First-principles data

bare ruthenium(0001), reaction Ru(C6H6)(chd) → Ru(chd)* + C6H6* (Ru(C6H6)(chd) = (benzene)(1,3-cyclohexadiene)ruthenium) at a full inhibitor layer of acetylacetone (enol) (bound by Hacac → C5H7O2* + ½ H2; 2.5 per nm²), surface cell area 1.57 nm², p = 10 Pa; transition-state theory on rev-vdW-DF2//r2SCAN+rVV10 (remark: not checked against measurements; an upper limit; from a constrained structure, not a true saddle; the final products' energy is unknown; the inhibitors move aside, over an unknown barrier; the true top may be higher; with estimated vibrations); log10 of net reaction events per site per second at 150 °C, disregarding competing reactions -22.7; log10 of net reaction events per site per second at 250 °C, disregarding competing reactions -18.8; log10 of net reaction events per site per second at 350 °C, disregarding competing reactions -16.1
B in place of one Rh atom 2.3 Å below the Al/Rh-terminated RhAl(110) surface, B relaxes off the site; r2SCAN+rVV10 on rescaled rev-vdW-DF2 geometries (remark: the same calculation in rev-vdW-DF2 missed its lab check on pure metals); substitutional incorporation energy (B source: gaseous BH3 minus 3/2 H2, Rh sink: crystalline Rh) 2.61 eV; energy change on moving the impurity to this site from an equivalent site 4.3 Å below the surface -1.22 eV
gas-phase reaction Si(OMe)3(OiPr) → Si(OH)(OMe)3 + propene; transition-state theory on ωB97M-V//PBE0-D3(BJ) (remark: not checked against measurements); log10[k∞(200 °C)/s⁻¹] -14.0; log10[k∞(300 °C)/s⁻¹] -9.1; log10[k∞(400 °C)/s⁻¹] -5.7
amorphous In-Ga-Zn-O (In:Ga:Zn = 5:1:6), O atom (bonded to 2 In and 1 Zn; 2.47 Å from the defect) at an O vacancy holding two H (charge +2; as one H on metal and a hydroxyl; the missing O was bonded to 3 In; nearest metals In at 2.0 Å, In at 2.3 Å, In at 2.6 Å, In at 2.9 Å and In at 3.3 Å); LAK on r2SCAN geometries (remark: such values missed their lab check; a learned potential made the glass); NQCC C_Q for ¹⁷O -4.73 MHz
(0001) face of beta-Si3N4 carrying 6.0 NH2 sites and 6.0 NH sites per nm², band of the antisymmetric deformation of CH3 bonded to Si (4 modes per cell) at the reacting site after the step N-H* + SiMe3Cl → N-SiMe2Cl* + CH4, supercell cross-section 1.5 nm²; DFT-PBEsol (remark: not checked against measurements; the product may have lower forms; rough, from few k-points); in-plane IR intensity per cell (x + y) 8.1 km/mol
bare NiSi(010), in the setting Pnma, whose b is the shortest axis, surface Ni atom (bonded to 4 Si, and to N of the adsorbate; 0.1 Å above the adsorbate-free surface's top heavy atom) beside intact adsorbed benzotriazole, coverage 0.89 per nm²; RPBE ΔSCF on r2SCAN+rVV10 geometries (remark: its lab check passed, but had no case like this; the thin slab distorts; the surface is metastable, as it has a lower form; its calibration, in a metal, may not carry over); binding energy of the Ni 2p3/2 photoemission line (zero at the Fermi level, calibrated using one measured line) 852.88 eV
baddeleyite-type HfO2, Si_Hf–O_i complex, charge -1, spin 1/2, about C1 symmetry, nucleus: O with 3 Hf at 2.09 to 2.15 Å, 4.45 Å from the atom with the most spin; PBEsol on HSE06 geometries (remark: this charge is never the stable one); ¹⁷O hyperfine coupling (Axx + Ayy + Azz)/3 -7.13 MHz; b(¹⁷O) in A∥ = a + 2b -3.37 MHz; ¹⁷O quadrupole coupling constant 0.83 MHz; Voronoi spin population of the atom 0.021 electrons
MoSi2 (I4/mmm), F on Si's site; r2SCAN + defect scattering theory (remark: not checked against measurements; only the initial slope, as a whole at.% may add far less; may not be converged with the cell's size); Tr(Δρ0)/(3c) (c → 0) 265 μΩ cm per at.%; dρ_0,a/dc (c → 0) 207 μΩ cm per at.%; c-axis residual resistivity per atomic percent in the dilute limit 380 μΩ cm per at.%
zinc-blende SiGe, Va_Si–H_i complex, an ordered alloy, charge 0, spin 1/2, about Cs symmetry, nucleus: Ge with 4 Si at 2.40 to 2.41 Å, 3.96 Å from the atom with the most spin, mean of 2 alike; PBEsol on HSE06 geometries (remark: the isotropic part lacks core polarization); ⁷³Ge Fermi contact hyperfine interaction -9.61 MHz; anisotropic ⁷³Ge hyperfine coupling constant b (A∥ = a + 2b) -1.96 MHz
reaction Ni(Me-amd)2* → Ni(CH3NC(CH2)NCH3)(Me-amd)* + H* on Si-terminated NiSi2(111), Me-amd: N,N'-dimethylacetamidinate; RPBE//rev-vdW-DF2 (remark: this method puts whole depositions too far uphill); reaction energy at infinite separation of the adsorbed species 0.32 eV
WCl5 adsorbed on Si(100)-(2×1), with one H on each dimer atom, coverage 0.85 per nm², intact; ωB97M-V//r2SCAN+rVV10 (remark: not checked against measurements); electronic adsorption energy ΔE_ads, exothermic negative -0.86 eV
zinc-blende GaSb, Te_Sb; DFT-HSE06 (remark: this method missed its lab check); maximum stable charge state 1 e; lowest stable defect charge state 0.00 e
Hf0.5Zr0.5O2:Sb (Pca2₁, 18.8% cation-site substitution, 4.69% of O sites vacant for charge balance), zero stress, single Hf13Zr13Sb6O61 SQS, single domain, axis 1 ∥ long axis, axis 3 ∥ P (fluorite reference); DFT-r2SCAN (remark: not checked against measurements); elastic stiffness C44 76 GPa; elastic stiffness C55 50 GPa; elastic stiffness C66 91 GPa
amorphous In-Ga-Zn oxide (In:Ga:Zn = 2:1:2), Zn atom (neighbours O at 1.92, 1.92, 2.02 and 2.09 Å; nearest metal Zn at 2.98 Å; 2.65 Å from the defect) at interstitial H (charge +1; as a hydroxyl; nearest metals In at 2.6 Å, Zn at 2.7 Å, In at 2.7 Å, In at 2.7 Å and In at 2.8 Å); DFT-r2SCAN (remark: not checked against measurements; a learned potential made the glass; without the cell's charged background, about 0.2 eV higher per unit of positive charge; with the core hole its sign may differ); initial-state Zn 1s core-level shift (CLS) from the mean Zn binding energy in the defect-free film 0.27 eV; Zn 1s BE shift (initial state only, same atom, defective minus pristine) 0.42 eV
antipolar orthorhombic Pbca HfO2 with a cerium cation fraction of 6.25%, σ = 0, single SQS configuration, Hf30Ce2O64; DFT (LDA); smallest pseudocubic lattice constant 4.980 Å; intermediate edge length of the pseudocubic cell 5.029 Å; largest of the three pseudocubic cell lengths 5.194 Å
amorphous In-Ga-Zn oxide (In:Ga:Zn = 5:1:3), Zn atom (bonded to 4 O at 1.99 to 2.18 Å), defect-free, quenched sample 3; HSE06 on r2SCAN geometries (remark: such values missed their lab check; a learned potential made the glass); ⁶⁷Zn C_Q 37.0 MHz
wurtzite AlN (P6_3mc), Ge_Al–Si_Al complex, Cs geometry, charge q = 0; PBEsol at r2SCAN's lattice; average Si–N bond length over 2 bonds to the defect Si 1.742 Å
amorphous In-Zn oxide (In:Zn = 1:1), O atom (bonded to 1 In and 3 Zn at 1.95 to 2.17 Å), defect-free, quenched sample 3; HSE06 on r2SCAN geometries (remark: such values missed their lab check; a learned potential made the glass); NQCC C_Q for ¹⁷O -3.19 MHz
the gas-phase reaction MoO2Br2 + SiH(NH2)3 → MoH(O)2Br + SiBr(NH2)3, second reactant: a molecular model of a hydride on nitride; surface modeled: silicon nitride; ωB97X-D3(BJ); distance between the newly bonded Mo and H atoms in the first product 1.70 Å; Mo–H Mayer bond order in the first product (new bond) 0.93; Hirshfeld atomic charge of molybdenum in product 1 0.83 e; distance between the newly bonded Si and Br atoms in the second product 2.24 Å; Si–Br Mayer bond order in the second product (new bond) 1.05; net charge on Si in the second product from Hirshfeld population analysis 0.43 e
CH2N_ads → HCN_ads + H_ads on silicon-terminated TiSi2(111) with the C54 structure; harmonic transition-state theory on optB88-vdW//rev-vdW-DF2 (remark: the same calculation in rev-vdW-DF2 missed its lab check on barriers); log10 of the rate constant of the forward reaction in s⁻¹ at 200 °C 8.6; log10 of the rate constant of the forward reaction in s⁻¹ at 300 °C 9.3; log10 of the rate constant of the forward reaction in s⁻¹ at 400 °C 9.9; log10 of the reverse rate constant in s⁻¹ at 300 °C, per site at unit coverages 8.9
reaction EtCpH* → (EtCp)* + H* on Co/Si-terminated CoSi2(110), EtCpH: 1-ethylcyclopentadiene; optB88-vdW//rev-vdW-DF2 (remark: the same calculation in rev-vdW-DF2 missed its lab check); forward activation barrier from the adsorbed reactant 0.88 eV; ETS relative to the gas-phase reactant -0.73 eV
(110) surface of molybdenum with a 2×1 superstructure of oxygen in threefold hollows at half-monolayer coverage, surface Mo atom (bonded to O and 10 Mo, and to S of the adsorbate; 1.1 Å below the adsorbate-free surface's top heavy atom) beside reacted H2S (split into SH (on Mo) and H (on Mo)), adsorption density 0.89 nm⁻²; r2SCAN on r2SCAN+rVV10 geometries (remark: other products may be lower); ground-state Bader charge of Mo 0.53 e; QTAIM charge of Mo in the presence of the core hole, including the hole's charge 0.08 e
gaseous Nb(SH)3, name: tris(sulfanyl)niobium; ωB97M-V//ωB97X-D3(BJ) (remark: the neutral has a lower form); energy change on structural relaxation of the cation after vertical ionization -0.44 eV; ΔE for anion relaxation from the neutral geometry to a rearranged structure -1.77 eV
Al3Sc (Pm-3m), freestanding 0.72 nm (110) film, 5 atomic planes, Al termination on each side, ordered H adsorption on the top surface at 4.2 atoms nm⁻², [1-10] transport at 300 K; RPBE on rescaled r2SCAN geometries (remark: not checked against measurements); ballistic Landauer conductance per unit width at μ − EF = -0.2 eV 6.08 G₀/nm; ballistic Landauer conductance per unit width at μ − EF = -0.1 eV 5.84 G₀/nm; ballistic Landauer conductance per unit width at μ − EF = +0.1 eV 5.70 G₀/nm; ballistic Landauer conductance per unit width at μ − EF = +0.2 eV 5.52 G₀/nm